Calculated properties

Calculations on Al7P4As3 (R3) with r2SCAN meta-GGA yield a bulk modulus B of 85 GPa.
Calculations on VMnCoPt (P-1) with MACE-MPA-0 (machine-learned potential) yield a bulk modulus B of 179 GPa.
Calculations on Nb2TiC3 (C2/m) with DFT (PBEsol) yield a bulk modulus B of 303 GPa.
With DFT (PBEsol), we obtain for CaPd4Ga6 (P-6m2) a bulk modulus B of 112 GPa.
With PET-OMat-S (machine-learned potential), we obtain for Rh3CoRu3Ti (Pmm2) a bulk modulus B of 230 GPa.
Calculations on WHfS4 (C2/m) with rVV10 yield a bulk modulus B of 45 GPa.
Calculations on Li2BaSiSSe3 (Cm) with PET-OMat-S (machine-learned potential) yield a bulk modulus B of 35 GPa.
With EAM (force field), we obtain for FeCoPt2 (Cm) a bulk modulus B of 222 GPa.
Calculations on Ag5Sn (C2/m) with PET-OMAD-S (machine-learned potential) yield a bulk modulus B of 94 GPa.
Calculations on PdAu3Sn6 (P21/c) with DFT (PBEsol) yield a bulk modulus B of 78 GPa.
Calculations on Lu2NbVO8 (I-4m2) with MACE-MPA-0 (machine-learned potential) yield a bulk modulus B of 145 GPa.
With PET-OMat-S (machine-learned potential), we obtain for TiMoGe (Pnma) a bulk modulus B of 171 GPa.
Calculations on TaMn2Cr3 (Amm2) with PET-OMat-S (machine-learned potential) yield a bulk modulus B of 205 GPa.
Calculations on Au2GeSb (Pmmn) with PET-MAD-S 1.6 (machine-learned potential) yield a bulk modulus B of 85 GPa.
Calculations on VRuAg2 (P4/nmm) with DFT (PBEsol) yield a bulk modulus B of 157 GPa.
With DFT (PBEsol), we obtain for Ca2YGa6 (P6/mmm) a bulk modulus B of 49 GPa.
With PET-MAD-S 1.6 (machine-learned potential), we obtain for Ag4In (I4/m) a bulk modulus B of 77 GPa.
Calculations on ZrTa5C6 (Cmmm) with PET-MAD-S 1.6 (machine-learned potential) yield a bulk modulus B of 247 GPa.
Calculations on Zr5S2 (C2/c) with DFT (PBEsol) yield a bulk modulus B of 132 GPa.
Calculations on Co2PdNi4 (R-3m) with DFT (PBEsol) yield a bulk modulus B of 225 GPa.
Calculations on NiAgBi2 (P-3m1) with DFT (PBEsol) yield a bulk modulus B of 84 GPa.
Calculations on copper aluminum ditelluride (P3m1) with r2SCAN meta-GGA yield a bulk modulus B of 52 GPa.
With DFT (PBEsol), we obtain for ordered KI0.25Cl0.75 (Pm-3m) a bulk modulus B of 16 GPa.
With PET-OMAD-S (machine-learned potential), we obtain for TiPd2Au4 (C2/m) a bulk modulus B of 176 GPa.
Calculations on Y2ScIrGa3Sn2 (Amm2) with r2SCAN meta-GGA yield a bulk modulus B of 85 GPa.
Calculations on Ag2Cu7Al3 (Imm2) with DFT (PBEsol) yield a bulk modulus B of 143 GPa.
With MACE-MPA-0 (machine-learned potential), we obtain for MnIr4 (I4/m) (remark: not the ground state) a bulk modulus B of 326 GPa.
With MACE-MPA-0 (machine-learned potential), we obtain for BaSrNiMoO6 (F-43m) a bulk modulus B of 130 GPa.
Calculations on Co2Al (Cmmm) with PET-OMat-S (machine-learned potential) yield a bulk modulus B of 170 GPa.
Calculations on Ag2SnSi3As6 (P1) with r2SCAN meta-GGA yield a bulk modulus B of 65 GPa.
Calculations on K2PbSSe (P2_1/m) with DFT (PBEsol) yield a bulk modulus B of 15 GPa.
With DFT (PBEsol), we obtain for MgYGe (I4/mmm) a bulk modulus B of 71 GPa.